K3USb3Se8 (space group R-3m)
functional: r²SCAN+rVV10
average partial charge on potassium by Bader partitioning: 0.80 e
average partial charge on uranium by Bader partitioning: 1.96 e
average partial charge on antimony by Bader partitioning: 1.09 e
average partial charge on selenium by Bader partitioning: -0.95 e

ZrPt12In3 (space group P4/mmm)
functional: r2SCAN
average partial charge on zirconium by Bader partitioning: 1.96 e
average partial charge on platinum by Bader partitioning: -0.45 e
average partial charge on indium by Bader partitioning: 1.13 e

C16H12O4Sn (space group P-421c)
functional: r²SCAN+rVV10
average partial charge on tin by Bader partitioning: 1.76 e
average partial charge on hydrogen by Bader partitioning: 0.10 e
average partial charge on carbon by Bader partitioning: 0.10 e
average partial charge on oxygen by Bader partitioning: -1.15 e

La2RhAu (space group Amm2)
functional: r2SCAN
average partial charge on lanthanum by Bader partitioning: 1.36 e
average partial charge on rhodium by Bader partitioning: -1.30 e
average partial charge on gold by Bader partitioning: -1.43 e

CaSc3Pt4 (space group P4/mmm)
functional: r2SCAN
average partial charge on calcium by Bader partitioning: 1.37 e
average partial charge on scandium by Bader partitioning: 1.68 e
average partial charge on platinum by Bader partitioning: -1.60 e

Rb2WBr4F2 (space group C2/m)
functional: r²SCAN+U+rVV10
average partial charge on rubidium by Bader partitioning: 0.87 e
average partial charge on tungsten by Bader partitioning: 2.20 e
average partial charge on bromine by Bader partitioning: -0.62 e
average partial charge on fluorine by Bader partitioning: -0.74 e

gallium(II) sulfide (GaS) (space group R3m)
functional: r²SCAN+rVV10
average partial charge on gallium by Bader partitioning: 0.88 e
average partial charge on sulfur by Bader partitioning: -0.88 e

orthorhombic rhenium hexafluoride
functional: r²SCAN+rVV10
average partial charge on rhenium by Bader partitioning: 3.27 e
average partial charge on fluorine by Bader partitioning: -0.54 e

Ti5WAl4 (space group P4/mmm)
functional: r2SCAN
average partial charge on titanium by Bader partitioning: 0.89 e
average partial charge on tungsten by Bader partitioning: -1.57 e
average partial charge on aluminum by Bader partitioning: -0.72 e

NaSrYCl6 (space group P-31c)
functional: r²SCAN+rVV10
average partial charge on sodium by Bader partitioning: 0.90 e
average partial charge on strontium by Bader partitioning: 1.63 e
average partial charge on yttrium by Bader partitioning: 2.18 e
average partial charge on chlorine by Bader partitioning: -0.79 e

YPdCu4 (space group P-6m2)
functional: r2SCAN
average partial charge on yttrium by Bader partitioning: 1.77 e
average partial charge on palladium by Bader partitioning: -0.84 e
average partial charge on copper by Bader partitioning: -0.23 e

YMg2Au3 (space group P-3m1)
functional: r2SCAN
average partial charge on yttrium by Bader partitioning: 1.79 e
average partial charge on magnesium by Bader partitioning: 1.58 e
average partial charge on gold by Bader partitioning: -1.65 e

Ti2RhAu (space group P4/mmm)
functional: r2SCAN
average partial charge on titanium by Bader partitioning: 1.36 e
average partial charge on rhodium by Bader partitioning: -1.48 e
average partial charge on gold by Bader partitioning: -1.23 e

MnV4S8 (space group F-43m)
functional: r2SCAN
average partial charge on manganese by Bader partitioning: 1.25 e
average partial charge on vanadium by Bader partitioning: 1.56 e
average partial charge on sulfur by Bader partitioning: -0.93 e

Li5ScSn6 (space group P2/m)
functional: r2SCAN
average partial charge on lithium by Bader partitioning: 0.87 e
average partial charge on scandium by Bader partitioning: 1.40 e
average partial charge on tin by Bader partitioning: -0.96 e

CeMgTl (space group P-62m)
functional: r2SCAN
average partial charge on cerium by Bader partitioning: 1.31 e
average partial charge on magnesium by Bader partitioning: 1.26 e
average partial charge on thallium by Bader partitioning: -2.57 e